Calculated properties

hybrid DFT (HSE06) run on boron nitride (BN) (F4̄3m), N vacancy defect complexed with a Si-on-B substitution, charge +1, spin 1/2, about Cs symmetry, nucleus: N with 4 B at 1.55 to 1.57 Å, 1.55 Å from the atom with the most spin, mean of 2 alike finished: integrated p spin density inside the atomic PAW sphere = 0.011 electrons
hybrid DFT (HSE06) run on monoclinic zirconium(IV) oxide (P2₁/c), Co-on-Zr substitution, charge 0, spin 5/2, about C1 symmetry, nucleus: O with 1 Co at 2.14 Å and 2 Zr at 2.26 to 2.29 Å, 2.14 Å from the atom with the most spin finished: integrated p spin density inside the atomic PAW sphere = 0.743 electrons
hybrid DFT (HSE06) run on monoclinic hafnium(IV) oxide (P2₁/c), Sn-on-Hf substitution complexed with a Ba-on-Hf substitution, charge -1, spin 1/2, about C1 symmetry, nucleus: O with 1 O at 2.04 Å and 3 Hf at 2.11 to 2.23 Å, with the most spin finished: integrated p spin density inside the atomic PAW sphere = 0.467 electrons
hybrid DFT (HSE06) run on gallium mononitride (GaN), Fe-on-Ga substitution complexed with a Ca-on-Ga substitution, charge -1, spin 5/2, about Cs symmetry, nucleus: N with 1 Fe at 1.89 Å, 2 Ga at 1.89 to 1.90 Å and 1 Ca at 2.23 Å, 1.89 Å from the atom with the most spin finished: integrated p spin density inside the atomic PAW sphere = 0.153 electrons